Computed values

r2SCAN predicts that SnPbBiSbO4Cl2 (space group Amm2) (1 + 1 superlattice) has a mass density of 6.854 g/cc, a nearest-neighbor distance averaged over all atoms of 2.379 Å, an a of 5.491 Å, a lattice parameter b of 5.545 Å, a c-axis lattice parameter of 12.60 Å and an average distance from Sb to its 4 nearest neighbors of 2.111 Å.

HSE06 gives MoWO6 (space group P3) (1 + 1 superlattice) a mass density of 6.405 g/cc, a nearest-neighbor distance averaged over all atoms of 1.769 Å, an a of 4.940 Å, a c-axis lattice parameter of 4.610 Å and an average distance from Mo to its 3 nearest neighbors of 1.758 Å.

HSE06 predicts that CsAuHgSe2 (space group Cmme, orthorhombic) has a mass density of 6.891 g/cc, a nearest-neighbor distance averaged over all atoms of 2.751 Å, an a of 7.070 Å, a lattice parameter b of 14.12 Å, a c-axis lattice parameter of 6.647 Å and an average distance from Se to its 3 nearest neighbors of 2.623 Å.

r2SCAN gives NbCoNi4 (space group F-43m) a mass density of 9.101 g/cc, a nearest-neighbor distance averaged over all atoms of 2.443 Å, an a of 6.559 Å and an average distance from Co to its 16 nearest neighbors of 2.748 Å.